Calculated properties

We ran DFT (PBEsol) on Ba2Sb [I4/mmm] (uniaxially strained by -1.5% along [110], zero transverse strain) (remark: without LO-TO splitting) and found that its highest-frequency Γ mode without LO–TO splitting is 108 cm-1.

When LaZn4Si3 [P4/mmm] is calculated with PET-OMat-S (machine-learned potential) (remark: without LO-TO splitting), the highest-frequency Γ mode without LO–TO splitting is 422 cm-1.

When RbCsAg3AuSb2 [Cm] is calculated with HSE06 hybrid DFT (remark: without LO-TO splitting), the highest-frequency Γ mode without LO–TO splitting is 239 cm-1.

We ran DFT (PBEsol) on Sn7C [Pm] (shear strain of +5.4% between the [001] and [010] directions) (remark: without LO-TO splitting) and found that its highest-frequency Γ mode without LO–TO splitting is 523 cm-1.

When LaPtAs [I41md] ((110)-plane biaxial strain: +3%, cell clamped out of plane) is calculated with HSE06 hybrid DFT (remark: without LO-TO splitting), the highest-frequency Γ mode without LO–TO splitting is 203 cm-1.

We ran DFT (PBEsol) on IrPt3Rh4 [R-3m] (at 3 GPa) (remark: without LO-TO splitting) and found that its highest-frequency Γ mode without LO–TO splitting is 242 cm-1.

When Rb3AlGa2O6 [C2/m] is calculated with r2SCAN meta-GGA (remark: without LO-TO splitting), the highest-frequency Γ mode without LO–TO splitting is 569 cm-1.

When Cu2InGaSe2S2 [Fmm2] (-2.25% uniaxial strain along [010]) is calculated with SevenNet-0 (machine-learned potential) (remark: without LO-TO splitting), the highest-frequency Γ mode without LO–TO splitting is 283 cm-1.

When Mg2TiZn6 [P6/mmm] is calculated with DFT (PBEsol) (remark: without LO-TO splitting), the highest-frequency Γ mode without LO–TO splitting is 230 cm-1.

When CsPbSb [R3m] is calculated with DFT-LDA (remark: without LO-TO splitting), the highest-frequency Γ mode without LO–TO splitting is 146 cm-1.

We ran r2SCAN meta-GGA on D022 VNi3 (shear strain of +1.12% between the [100] and [001] directions) (remark: without LO-TO splitting) and found that its highest-frequency Γ mode without LO–TO splitting is 279 cm-1.

We ran DFT (PBEsol) on IrPtSn4 [P4/mmm] ((001)-plane biaxial strain: +1.6%, cell clamped out of plane) (remark: without LO-TO splitting) and found that its highest-frequency Γ mode without LO–TO splitting is 182 cm-1.

We ran PET-MAD-S 1.6 (machine-learned potential) on NaLi2VO4 [I-42m] (remark: without LO-TO splitting) and found that its highest-frequency Γ mode without LO–TO splitting is 827 cm-1.

We ran r2SCAN meta-GGA on LiBa4CuC2O10 [I-42m] (uniaxial [100] strain of +0.75%) (remark: without LO-TO splitting) and found that its highest-frequency Γ mode without LO–TO splitting is 1456 cm-1.

When ZnGePAs [R3m] (at 4 GPa) is calculated with PET-OMat-S (machine-learned potential) (remark: without LO-TO splitting), the highest-frequency Γ mode without LO–TO splitting is 378 cm-1.

When Sb2Se2Te [R3m] (uniaxial [0001] strain of -1%) is calculated with DFT-LDA (remark: without LO-TO splitting), the highest-frequency Γ mode without LO–TO splitting is 190 cm-1.